a-GaZnO (Ga:Zn = 5:1), O atom (bonded to 2 Ga and 1 Zn; 2.79 Å from the defect) at interstitial H (charge +1; as a hydroxyl; nearest metals Ga at 2.5 Å, Ga at 2.5 Å, Ga at 2.8 Å, Zn at 3.1 Å and Zn at 3.3 Å) | r²SCAN (remark: not checked against measurements; a learned potential made the glass; without the cell's charged background, about 0.2 eV higher per unit of positive charge; with the core hole its sign may differ) | initial-state contribution to the O 1s binding energy shift from the average over O atoms in the defect-free film: 0.25 eV | initial-state O 1s core-level binding energy shift relative to the same atom in the defect-free structure: 0.24 eV
amorphous Ga-Zn oxide (Ga:Zn = 2:1), O atom (bonded to 2 Ga and 1 Zn; 3.34 Å from the defect) at an O vacancy with one H 2.5 Å away (charge -1; as H on metal; the missing O was bonded to 2 Ga and 2 Zn; the metals nearest to the vacant site are Zn at 1.6 Å, Ga at 2.1 Å, Ga at 2.2 Å, Zn at 2.4 Å and Ga at 3.6 Å) | r²SCAN (remark: not checked against measurements; a learned potential made the glass; metals trap two of the electrons; without the cell's charged background, about 0.2 eV higher per unit of positive charge; with the core hole its sign may differ) | initial-state contribution to the O 1s binding energy shift from the average over O atoms in the defect-free film: 0.10 eV | initial-state O 1s core-level binding energy shift relative to the same atom in the defect-free structure: 0.13 eV